DFT results

Formula; Space group; Case; Method; Result
Ta3N5; Cmcm; +3% uniaxial strain along [001]; r2SCAN; "longest distance from N to its first shell of neighbours 2.284 Å; mean transverse strain -0.726 %"
Pb2SnTiO6; P4/mmm; -; QSGW; "onset of strong absorption (10 per μm) 4.958 eV; reflectance at 589 nm 16.62 %; refractive index at 589 nm 2.377; extinction coefficient at 589 nm 0.000; refractive index at 193 nm 2.690; extinction coefficient at 193 nm 1.228"
MgZrHg; P4/nmm; on the lattice of MgZrZn; HSE06; density of states within about 0.2 eV of the Fermi level 0.433 states/eV per atom
Ga2Al5Sb7; R3m, #160; -; r2SCAN; volume 29 Å³/atom
quartz-type GeO2; -; +1.5% axial strain along [1-100] at fixed cross-section; r2SCAN; "energy relative to the unstrained cell 0.230 meV/atom; uniaxial stress, positive in tension 0.879 GPa"
CH2ClI; Pna21, #33; at 2 gigapascals; HSE06+D3(BJ); electron effective mass 1.08 m_e
La4SnPbO10; P2/m, #10; +3% [010] uniaxial strain; HSE06; electron effective mass 0.44 m_e
KIn2TiCl6; R3, #146; -; WC; theoretical band gap 0.0 eV